DFT results

r2SCAN+rVV10 predicts that a boron interstitial (Bᵢ) in rhombohedral MoS₂ (remark: the spin is unsure; a lower state may be missing) has a B local moment for q = -2 (PAW sphere) of 0.00 μ_B.